PET-OMAD-S (machine-learned potential) gives HfZrN2 [P-6m2, no. 187] (+2.4% equibiaxial strain in (0001)) an energy relative to the unstrained cell of 21.47 meV/atom and a mean in-plane stress, positive in tension of 12.11 GPa.
rev-vdW-DF2 gives TaMoSe4 [P-6m2, no. 187] a lowest optical phonon at the zone centre (negative if imaginary) of 19.40 cm⁻¹.
rev-vdW-DF2 gives GeSb2Te4 [R3m, no. 160] a formation energy of -0.11 eV per atom. Experimentally, GeSb2Te4 (layered tetradymite-like, R-3m) has a formation enthalpy of -79.14 kJ/mol (298 K, silver-saturated, extrapolated from 455-505 K, EMF of galvanic cells).
DFT-PBE predicts that Ba3SnTi2O9 [P4/mmm, no. 123] (+0.5% equibiaxial strain in (100)) has an energy relative to the unstrained cell of 0.657 meV/atom and a mean in-plane stress, positive in tension of 1.454 GPa.